Computed values

Q: What does HSE06 hybrid DFT give for sulfur incorporated on the oxygen sublattice in MgO (space group Fm-3m) (charge +1, spin 1/2, about D2h symmetry, nucleus: Mg with 5 O at 1.95 to 2.14 Å and 1 S at 2.31 Å, 2.31 Å from the atom with the most spin, mean of 2 alike) (remark: the isotropic part lacks core polarization)?
A: The ²⁵Mg isotropic hyperfine coupling constant is 1.73 MHz and the anisotropic ²⁵Mg hyperfine coupling constant b (A∥ = a + 2b) is -0.08 MHz.